First-principles data

Within PW91, AgPdZn2 (#10) (remark: doubtful: it includes the strain energy of another functional's geometry) is found to have a mixing enthalpy with respect to R-3m AgZn and R-3m PdZn of -13.61 meV/atom.